DFT results

Crystal & System & Functional & Remark & Result \\
\hline
SiCl$_{4}$ adsorption on OH- and H-covered Ge(100)-2×1, one OH and one H per dimer, all OH on the same side of the row & 0.78 intact molecules per nm² & r2SCAN+rVV10 & at best metastable, as a reacted form is lower in r2SCAN+rVV10 & shortest Si_ads–O_surf bond distance 1.72 angstrom; minimum H-bond length, surface O-H···Cl (H···acceptor distance) 2.42 angstrom; maximum adsorption-induced Si–Cl bond length change 0.307 angstrom \\
amorphous Al$_{2}$O$_{3}$ bearing 7.2 OH per nm², with adsorbed SiH$_{2}$Cl$_{2}$ & 0.90 intact molecules per nm² & r2SCAN+rVV10 & one small patch, and a learned potential made the glass; the surface is metastable, as it has a lower form; a bond of the surface opens & shortest Si_ads–O_surf bond distance 1.87 angstrom; minimum H-bond length, surface O-H···Cl (H···acceptor distance) 2.15 angstrom; maximum adsorption-induced Si–Cl bond length change 0.268 angstrom; maximum adsorption-induced Si–H bond length change 0.002 angstrom \\
SiBr$_{4}$ on the 0.25 ML hcp-O (2×2) precovered Ru(0001) surface & 0.99 intact molecules per nm² & rev-vdW-DF2 & at best metastable, as a reacted form is lower in r2SCAN+rVV10 & shortest Si_ads–O_surf bond distance 1.69 angstrom \\